DFT results

r2SCAN+U predicts that W2Na2O7 (C2, #5) has a density ρ of 5.81 g/cm³ and an energy relative to competing phases of 35 meV per atom.

r2SCAN+rVV10 predicts that SeS2 (C2, #5) has a density ρ of 3.12 g/cm³, an energy relative to competing phases of 33 meV per atom and a cohesive energy per atom of 2.92 eV per atom.

r2SCAN fit to orders predicts that MnYAsO (P4/nmm, #129) (transition: Néel) has a Curie–Weiss temperature ΘCW from exchange parameters fitted to magnetic orderings of -2414 K.

DFT (r2SCAN) gives BePt6V (Fm-3m, #225) a highest magnetic moment on any atom of 1.27 μ_B, a volume magnetization μ0M of 0.07 T, an absolute spin polarisation at the Fermi level of 28 % and an energy of the lowest non-ferromagnetic order relative to the ferromagnetic state of 52 meV per magnetic atom.

r2SCAN+rVV10 gives Cu2PbS2 (P-3m1, #164) a volume of 18.4 Å³/atom.

DFT (r2SCAN) predicts that LiClO4·3H2O (P6_3mc, #186) has an ε_elec from r2SCAN of 2.27.

r2SCAN linear response, mean field predicts that CsCoO2 (I-42d) has a mean-field Néel temperature T_N from linear-response theory of 855 K.

DFT (r2SCAN) predicts that Ni4MgLi2O8 (C2/m, #12) has a density ρ of 5.05 g/cm³, a cohesive energy per atom of 4.61 eV per atom and a total density of states (TDOS) at EF of 0.086 per eV per atom.